DFT results

According to r²SCAN, Ag3Sn4 (R-3m) has an E<sub>f</sub> of 0.11 eV/atom. At the HSEsol level, BaSn2 (P-3m1) shows a theoretical E<sub>g</sub> of 0.00 eV. At the HSE06 level, Sn<sub>2</sub>Zn<sub>3</sub>P<sub>4</sub>Te (Cmc2<sub>1</sub>, no. 36) shows a theoretical E<sub>g</sub> of 0.84 eV. According to r2SCAN+rVV10, tantalum(III) fluoride (C2/m, no. 12) has a density of 7.58 g/cm^3, an E<sub>hull</sub> (compound itself excluded from the hull) of 294 meV per atom and a cohesive energy of the solid of 5.56 eV/atom. At the HSE06 level, ordered In<sub>0.125</sub>Ga<sub>0.875</sub>N (P3m1, no. 156) shows a density of 6.34 g/cm^3 and an E<sub>hull</sub> (compound itself excluded from the hull) of 84 meV per atom. According to r2SCAN+U, CrCaP<sub>2</sub>O<sub>7</sub> (P2<sub>1</sub>/c, no. 14) has an incompressibility of 73 GPa. According to r²SCAN, Tm19S24 (C2/m) has an E<sub>f</sub> of -2.34 eV/atom. According to r2SCAN+rVV10, schiavinatoite (NbBO<sub>4</sub>) has an E<sub>f</sub> of -2.86 eV/atom. According to r²SCAN, Ti<sub>2</sub>LaCaO<sub>5</sub>N (Pc, no. 7) has a total magnetic moment per atom of 0.00 μ_B/atom. According to r2SCANh, HgAs<sub>2</sub>O<sub>6</sub> (P-31m, no. 162) has an E<sub>f</sub> of -1.14 eV/atom. When MgS (Fm-3m) is measured, the formation enthalpy is -346 kJ/mol (298.15 K). At the HSEsol level, magnesium sulphide (F-43m, no. 216) shows an E<sub>f</sub> of -1.57 eV/atom. According to r2SCAN+rVV10, Lu2O2S (P-3m1) has a total magnetic moment per atom of 0.00 μ_B/atom. According to strained cells' levels (r2SCAN, without spin-orbit coupling), In<sub>3</sub>KSe<sub>4</sub> (I422, no. 97) (temperature: 600, bands: hse06, carriers: electrons, doping: 19) has a deformation potential constant E<sub>1</sub> for electrons of 1.8 eV. At the Meep, on r2SCAN with the gap of HSE06 level, Cu2MgO4 (Pbcm) shows an extinction ratio of the wire-grid polariser at a wavelength of 365 nm of 36.5 dB and a WGP transmission T (λ = 365 nm) of 63 %. According to r²SCAN, Sc2NiOs3 (R-3m) has a shear modulus G of 82 GPa and a Young's modulus (Y) of 220 GPa. At the r²SCAN level, a (100)-oriented RhCoZnO<sub>4</sub> surface (Imma, no. 74) (spin-paired calculation) shows a surface energy γ of 2.36 J m-2.